DFT results

- Ag$_{2}$KSbSe$_{4}$ (space group I$\bar{4}$2m), biaxial ε$_{∥}$ = +1%, (100) plane: MACE-MPA-0 (machine-learned potential) lowest zone-centre optic mode frequency (negative when imaginary) 16.55 cm^-1
- RuWTi$_{2}$ (space group Fm$\bar{3}$m): LDA E$_{f}$ -0.30 eV/atom
- PbZnS2 (space group Pmn21): LDA compression modulus 28 GPa
- AlGaZn (space group F$\bar{4}$3m): PBEsol compression modulus 70 GPa
- In$_{3}$CuCo (space group P3m1): PBEsol+DMFT largest lasting magnetic moment of any d shell in the paramagnetic regime 0.203 μB, largest instantaneous d-shell magnetic moment 1.395 μB, ratio of the quasiparticle effective mass to the band mass 1.355
- Sn$_{2}$Au (space group R$\bar{3}$m), sheared by +2.25% between the [11$\bar{2}$0] and [0001] axes: rVV10 electronic density of states near the Fermi level (within about 0.2 eV) 0.503 states/eV per atom, mean Fermi velocity ⟨v$_{F}$⟩ 9.381 10⁵ m/s
- NiTa (space group P4/nmm), +1.5% equibiaxial strain in (001), other strain components zero: HSE06 lowest zone-centre optic mode frequency (negative when imaginary) 139.9 cm^-1
- 4H-germanium (space group P6$_{3}$/mmc), uniaxial [11$\bar{2}$0] strain of -1.6%: Tersoff (force field) (remark: without LO-TO splitting) highest Γ-point phonon frequency 340 cm^-1 [observed: unstrained Ge (diamond, Fd-3m): highest zone-centre phonon = 300.6 cm⁻¹ (Raman)]